Simulation summary

rev-vdW-DF2 gives the reaction MoI4* + SiI3* → MoI3* + SiI4* on Si-terminated Mo3Si(110) (remark: this method puts whole depositions too far uphill) a ΔE of reaction with adsorbates at infinite separation of -0.31 eV. rev-vdW-DF2//r2SCAN+rVV10 predicts that the reaction HfCp(NMe2)3 → Hf(C5H5)(NMe2)2* + NMe2* (HfCp(NMe2)3 = (cyclopentadienyl)tris(dimethylamido)hafnium) at a full inhibitor layer of ethanol (bound by EtOH → C2H5O* + ½ H2; 5.7 per nm²) on bare Ru(0001) (1.57 nm² cell) (remark: not checked against measurements; a product has no bond to the surface, and might desorb; includes a rearrangement of the surface; the inhibitors move aside, over an unknown barrier) has an energy change of reaction from isolated reactants to adsorbed products of -0.71 eV.